DFT results

compound  space group  system  functional  remark  result
Ag₂Ni₃La  Cmmm  -  r2SCAN+rVV10  -  density of states within about 0.2 eV of the Fermi energy 0.593 states/eV per atom
Gd3AlC  Pm-3m  -2.4% biaxial strain in the (001) plane  DFT (PBEsol)  without LO-TO splitting  top zone-centre optical mode 321 cm^-1
SnSrBa₂Se₃S  Pm  -  HSE06 hybrid DFT  -  calculated smallest valence-to-conduction band gap at the same k-point 2.493 eV
Pb5STe4  R-3m  -  MACE-MPA-0 (machine-learned potential)  -  second-order elastic constant C44 30.48 GPa; isotropic Poisson ratio (VRH) 0.275; polycrystalline longitudinal sound velocity 2.940 km s⁻¹; aggregate shear-wave velocity VS 1.637 km s⁻¹; Debye temperature derived from elastic moduli 168.0 K
BaTeF₆  Fm3̄m  -  DD-r2SCANH  -  calculated smallest valence-to-conduction band gap at the same k-point 8.337 eV
TlBi₂O₄F  C2/m  -  RPA@r2SCAN  -  E_f -1.34 eV/atom
HfMgN₂  R3̄m  at 2.5 GPa  SCAN0  -  calculated smallest valence-to-conduction band gap at the same k-point 4.544 eV
YNa₂SbSe₄  P2/m  -  MACE-MPA-0+D3(BJ) (machine-learned potential)  -  modulus of rigidity (Hill average) 25.76 GPa; VRH Young's modulus 64.39 GPa; isotropic Poisson ratio (VRH) 0.250; polycrystalline longitudinal sound velocity 4.020 km s⁻¹; aggregate shear-wave velocity VS 2.321 km s⁻¹; Debye temperature derived from elastic moduli 262.9 K
Mo₂TaTiO₆  R3  -  WC  doubtful: it includes the strain energy of another functional's geometry  E_f -2.33 eV/atom
RbK2LuBr6  R3  -  HSE06 hybrid DFT  -  E_f -2.03 eV/atom
ordered Ga₀.₂Al₀.₈N  I4̄  at 10 GPa  r2SCAN meta-GGA  -  relative volume change -4.292 %
Al₂Ga₂N₃Sb  P3m1  at 5 GPa  r2SCAN meta-GGA  without LO-TO splitting  top zone-centre optical mode 769 cm^-1
AlGaNAs  Pmn2₁  -  r2SCAN meta-GGA  -  lattice parameter a 3.514 angstrom; b lattice parameter 7.302 angstrom; lattice constant c 4.864 angstrom; density 4.940 g/cm^3; ⟨dNN⟩ 2.052 angstrom; average distance d_avg from Al to the 3 nearest atoms 1.981 angstrom
SnCoCe₃  Pm3̄m  -  r2SCAN meta-GGA  -  magnetization M 0.63 μB per atom
Ni₃Mo  Pm3̄n  -  MACE-MPA-0 (machine-learned potential)  -  E_f -0.01 eV/atom
Sr₆SeSTe₄  C2/m  -  DFT (PBEsol)  -  polycrystalline longitudinal sound velocity 3.880 km s⁻¹; aggregate shear-wave velocity VS 2.260 km s⁻¹; Debye temperature derived from elastic moduli 232.2 K